r²SCAN+rVV10 predicts that BiAgP2S6 (P-1) (at 300 K) has a third-order force as a percentage of the second-order force for classical thermal displacements of 17, a four-phonon scattering as a percentage of all scattering of heat-carrying phonons of 14 and an off-diagonal contribution to lattice thermal conductivity in percent of 23.